## marcasite FeTe2 [Pnnm], (001) surface, 3.9 Å film
DFT-PBE results
remark: doubtful
mean distance to the nearest neighbour: 2.413 Å
distance between the film's outermost nuclei: 2.569 Å
shortest distance between two atoms: 2.413 Å

## t-HfO2, (100) surface, t_film = 3.6 Å
HSE06@PBE results
calculated band gap: 5.69 eV
experiment: HfO2 (phase not stated): band gap = 6.0 eV (gate oxide)